Simulation summary

compound  symmetry  system  functional  remark  ratio to the clean film's ballistic conductance (along the same crystal direction)
orthorhombic titanium silicide (TiSi2)  Fddd  free-standing 1.24 nm thick (111) film, axes labelled so that a is shortest and c longest, 20-layer slab, both surfaces Si-terminated, cut plane 0.28 Å above the next Si layer, 4.4 Cl atoms/nm² in an ordered overlayer on the upper surface, T = 300 K, transport along [10-1]  RPBE on rescaled r2SCAN geometries  not checked against measurements; for the clean film: partly reconstructed from the ideal cut  0.977